Computed values

Cs2AuH5 (100) surface in I4mm, #107, t_film = 6.2 Å / HSEsol (remark: doubtful: it includes the strain energy of another functional's geometry) / specific surface energy: 0.1 J/m^2